Simulation summary

crystal	space group	system	method	remark	EA [eV]
B2 CsCl	-	(110)-oriented surface, 14.1 Å film	RPBE	-	0.79
wurtzite MgTe	-	(11$\bar{2}$0)-oriented surface, 20.5 Å film	PW91	-	3.30
SiGe$_2$N$_4$	P2$_1$/m, No. 11	(010)-oriented surface, 4.5 Å film	LDA	-	5.70
GaAlTeO$_6$	P$\bar{4}$2$_1$m, No. 113	(100)-oriented surface, 4.6 Å film	PBE	-	6.17
CuPt-ordered InAlP2	R3m	(11-20) surface, 12.1 Å film	PBE	-	4.11
InBNAs	R3m	(11-20) surface, 6.9 Å film	PBE	-	4.35
HfPtS$_2$Se$_2$	Pm, No. 6	two-dimensional (2D) nanosheet, 2 layers	LDA+SOC	doubtful	5.05
CaHF	F$\bar{4}$3m, No. 216	(110)-oriented surface, 9.7 Å film	PBEsol	-	0.91
ordered InSe$_{0.75}$S$_{0.25}$	Cm, No. 8	two-dimensional (2D) nanosheet, 2 layers	LDA	doubtful	4.95
Pb5SeTe4	R-3m	(11-20) surface, 4.5 Å film	PBEsol	-	3.62
R8 Sn	R-3	(11-20) surface, 12.7 Å film, hydrogen-capped	RPBE+D3	-	4.00
MgCd$_2$S$_2$Se	P3m1, No. 156	(11$\bar{2}$0)-oriented surface, 6.3 Å film	PBE	-	3.94